compound  space group  system  theory  remark  isotropic ¹⁷O hyperfine coupling a [MHz]  axial ¹⁷O hyperfine coupling b (A∥ = a + 2b) [MHz]  net spin on the atom (in its Voronoi cell) [electrons]
monoclinic hafnium dioxide  P2₁/c, #14  C-Ti pair (C_O–Ti_Hf), charge +1, spin 1/2, on the O site with 3 Hf at a mean 2.08 Å, about C1 symmetry, nucleus: O with 2 Hf at 2.01 to 2.02 Å and 1 Ti at 2.23 Å, 2.59 Å from the atom with the most spin  PBEsol on HSE06 geometries  this charge is never the stable one  -7.28  -5.99  0.044